Calculated properties

1. TiV3Ni12 [P4/mmm]: r²SCAN mass per unit volume 8.54 g/cc, energy above the lowest-energy combination of other phases 13 meV/atom, cohesive energy per atom 4.93 eV atom⁻¹, D(EF) 0.58 per eV per atom
2. In3Nb2O4 [No. 166]: r²SCAN+rVV10 mass per unit volume 7.36 g/cc, cohesive energy per atom 5.49 eV atom⁻¹, D(EF) 0.221 per eV per atom
3. InAl4N5 [I-4]: r²SCAN mass per unit volume 4.31 g/cc, energy above the lowest-energy combination of other phases 43 meV/atom, cohesive energy per atom 5.35 eV atom⁻¹
4. SrNd2Ga2O7 [P1]: r²SCAN mass per unit volume 6.97 g/cc, energy above the lowest-energy combination of other phases 32 meV/atom
5. Sr9Lu3ScGa2O18 [No. 165]: r²SCAN mass per unit volume 6.33 g/cc, energy above the lowest-energy combination of other phases 26 meV/atom, cohesive energy per atom 5.86 eV atom⁻¹
6. Eu2Hf7N11 [No. 12]: r²SCAN mass per unit volume 11.07 g/cc, energy above the lowest-energy combination of other phases -3 meV/atom, cohesive energy per atom 6.92 eV atom⁻¹, D(EF) 0.45 per eV per atom
7. TeS2 (tellurium disulfide) [No. 164]: rev-vdW-DF2 mass per unit volume 4.36 g/cc
8. tetragonal inverse spinel zinc germanate: r²SCAN+rVV10 mass per unit volume 6.16 g/cc, energy above the lowest-energy combination of other phases -31 meV/atom, cohesive energy per atom 4.50 eV atom⁻¹; vs measured: Zn2GeO4 (R-3): density = 4.823 g/cm³
9. ScAl [No. 99]: r²SCAN mass per unit volume 3.09 g/cc, energy above the lowest-energy combination of other phases 55 meV/atom, cohesive energy per atom 4.23 eV atom⁻¹, D(EF) 0.52 per eV per atom
10. Bi2TeO6 [Cmce]: r²SCAN mass per unit volume 8.81 g/cc, energy above the lowest-energy combination of other phases 8 meV/atom, cohesive energy per atom 3.91 eV atom⁻¹
11. CuZn10Ga3Al4V6N24 [P1]: r²SCAN mass per unit volume 5.16 g/cc, energy above the lowest-energy combination of other phases 30 meV/atom, cohesive energy per atom 4.60 eV atom⁻¹
12. BiNbO5 [No. 2]: r²SCAN mass per unit volume 7.10 g/cc, cohesive energy per atom 5.09 eV atom⁻¹
13. PbAlVO5 [P31]: r²SCAN+rVV10 mass per unit volume 5.17 g/cc, energy above the lowest-energy combination of other phases 84 meV/atom, cohesive energy per atom 5.75 eV atom⁻¹
14. IrCu3H [No. 74]: r²SCAN mass per unit volume 12.29 g/cc, energy above the lowest-energy combination of other phases 66 meV/atom, cohesive energy per atom 4.16 eV atom⁻¹, D(EF) 0.41 per eV per atom
15. BaIr2Al2 [No. 129]: r²SCAN+rVV10 mass per unit volume 9.53 g/cc, energy above the lowest-energy combination of other phases 84 meV/atom, cohesive energy per atom 5.71 eV atom⁻¹, D(EF) 0.37 per eV per atom
16. La3MnSi5 [No. 190]: r²SCAN mass per unit volume 5.14 g/cc, energy above the lowest-energy combination of other phases 24 meV/atom, cohesive energy per atom 4.96 eV atom⁻¹, D(EF) 0.38 per eV per atom